{"compound": "MoZr₃C₂N₂", "space_group": "Cm", "system": "(010) surface plane, 4.8-Å-thick slab", "method": "PBEsol", "surface energy [J/m2]": 2.93}
{"compound": "Au8Ag3In2", "space_group": "Cmmm", "system": "(110) surface, 7.0 Å film", "method": "SevenNet-0 (machine-learned potential)", "surface energy [J/m2]": 0.59}
{"compound": "D024 Pt₃Ti", "space_group": "P6₃/mmc", "system": "(0001) surface plane, 6.7-Å-thick slab", "method": "optB88-vdW", "remark": "doubtful: it includes the strain energy of another functional's geometry", "surface energy [J/m2]": 2.04}
{"compound": "ZnTl₂SiTe₄", "space_group": "I4̄2m", "system": "(100) surface plane, 4.2-Å-thick slab", "method": "LDA", "remark": "doubtful: it includes the strain energy of another functional's geometry", "surface energy [J/m2]": 0.32}
{"compound": "Sr2VN3", "space_group": "C2/c", "system": "(001) surface, 18.3 Å film", "method": "LDA", "remark": "doubtful: it includes the strain energy of another functional's geometry", "surface energy [J/m2]": 1.11}
{"compound": "In₃Zr₃Sc", "space_group": "P6₃/m", "system": "(0001) surface plane, 7.3-Å-thick slab", "method": "r²SCAN", "surface energy [J/m2]": 1.26}
{"compound": "LiK₅Sb₂", "space_group": "R3̄m", "system": "(101̄0) surface plane, 8.6-Å-thick slab", "method": "r²SCAN", "surface energy [J/m2]": 0.37}
{"compound": "Sc5SiTe4", "space_group": "I4/m", "system": "(100) surface, 9.1 Å film", "method": "HSE12s", "remark": "doubtful: it includes the strain energy of another functional's geometry", "surface energy [J/m2]": 0.87}
{"compound": "Y6GaTe5", "space_group": "C2/m", "system": "(010) surface, 19.2 Å film", "method": "MS1", "remark": "doubtful: it includes the strain energy of another functional's geometry", "surface energy [J/m2]": 0.62}
{"compound": "MgZnSe2", "space_group": "Pna21", "system": "(100) surface, 10.6 Å film", "method": "r²SCAN", "surface energy [J/m2]": 0.43}
{"compound": "MoSi2-type AlAu₂", "space_group": "I4/mmm", "system": "(100) surface plane, 10.0-Å-thick slab", "method": "PBEsol", "surface energy [J/m2]": 1.41}
{"compound": "YAsO", "space_group": "Imm2", "system": "(100) surface plane, 3.9-Å-thick slab", "method": "r²SCAN", "surface energy [J/m2]": 0.72}
{"compound": "Au₃Co₂Ti₃", "space_group": "P6̄2m", "system": "(101̄0) surface plane, 17.6-Å-thick slab", "method": "PBEsol", "surface energy [J/m2]": 2.55}
{"compound": "Ga₂Zn₃Ag₂", "space_group": "C2/m", "system": "(100) surface plane, 17.3-Å-thick slab", "method": "TM", "remark": "doubtful: it includes the strain energy of another functional's geometry", "surface energy [J/m2]": 1.25}
{"compound": "La₅NS₄", "space_group": "R3̄m", "system": "(010) surface plane, 7.9-Å-thick slab", "method": "HSE06", "remark": "doubtful: it includes the strain energy of another functional's geometry", "surface energy [J/m2]": 1.01}
{"compound": "GaHf₂N", "space_group": "P6₃/mmc", "system": "(101̄0) surface plane, 13.8-Å-thick slab", "method": "HSE06", "remark": "doubtful: it includes the strain energy of another functional's geometry", "surface energy [J/m2]": 2.52}
{"compound": "NiRh₂Ge", "space_group": "Fm3̄m", "system": "(110) surface plane, 4.2-Å-thick slab", "method": "vdW-DF-C09", "remark": "doubtful: it includes the strain energy of another functional's geometry", "surface energy [J/m2]": 2.16}
{"compound": "GeSc2Te4", "space_group": "I-4m2", "system": "(100) surface, 11.6 Å film", "method": "PBEsol", "surface energy [J/m2]": 0.30}
{"compound": "L12 Pt3Ag", "space_group": "Pm-3m", "system": "(311) surface, 4.8 Å film", "method": "HSEsol", "remark": "doubtful: it includes the strain energy of another functional's geometry", "surface energy [J/m2]": 1.95}
{"compound": "CaSr₄S₅", "space_group": "I4/mmm", "system": "(100) surface plane, 6.3-Å-thick slab", "method": "r²SCAN", "surface energy [J/m2]": 0.99}
{"compound": "In₄PtMg", "space_group": "I4/mcm", "system": "(100) surface plane, 6.9-Å-thick slab", "method": "PBEsol", "surface energy [J/m2]": 0.72}
{"compound": "Ag₂Gd", "space_group": "I4/mmm", "system": "(001) surface plane, 13.9-Å-thick slab", "method": "HSE06", "remark": "doubtful: it includes the strain energy of another functional's geometry", "surface energy [J/m2]": 1.11}
{"compound": "Ge₃SeTe₂", "space_group": "P3m1", "system": "(112̄0) surface plane, 8.2-Å-thick slab", "method": "LAK", "remark": "doubtful: it includes the strain energy of another functional's geometry", "surface energy [J/m2]": 0.17}
{"compound": "In₅P₂AsSb₂", "space_group": "Imm2", "system": "(100) surface plane, 6.5-Å-thick slab", "method": "r²SCAN+SOC", "remark": "doubtful: it includes the strain energy of another functional's geometry", "surface energy [J/m2]": 0.57}
{"compound": "Au6Ag5Ge", "space_group": "C2/m", "system": "(010) surface, 8.6 Å film", "method": "HSE06", "remark": "doubtful: it includes the strain energy of another functional's geometry", "surface energy [J/m2]": 0.93}
{"compound": "BiInAg", "space_group": "Immm", "system": "(100) surface plane, 6.2-Å-thick slab", "method": "r²SCAN+SOC", "remark": "doubtful: it includes the strain energy of another functional's geometry", "surface energy [J/m2]": 0.58}
{"compound": "TaV5W4", "space_group": "P4/mmm", "system": "(110) surface, 8.7 Å film", "method": "PBEsol", "surface energy [J/m2]": 3.03}
{"compound": "Ti₃Zr₃Ge₂Si", "space_group": "P6̄2m", "system": "(101̄0) surface plane, 18.2-Å-thick slab", "method": "PBEsol", "surface energy [J/m2]": 2.34}
{"compound": "GaZn₃Cu", "space_group": "Cmcm", "system": "(010) surface plane, 17.2-Å-thick slab", "method": "r²SCAN", "surface energy [J/m2]": 1.03}
{"compound": "Pd3AuCu", "space_group": "C2/c", "system": "(001) surface, 4.5 Å film", "method": "PBEsol", "surface energy [J/m2]": 1.52}
{"compound": "ZrMoN2", "space_group": "Pnma", "system": "(010) surface, 7.6 Å film", "method": "HSE06", "remark": "doubtful: it includes the strain energy of another functional's geometry", "surface energy [J/m2]": 2.43}
{"compound": "Rb₄CsF₅", "space_group": "C2/m", "system": "(010) surface plane, 8.0-Å-thick slab", "method": "r²SCAN", "surface energy [J/m2]": 0.35}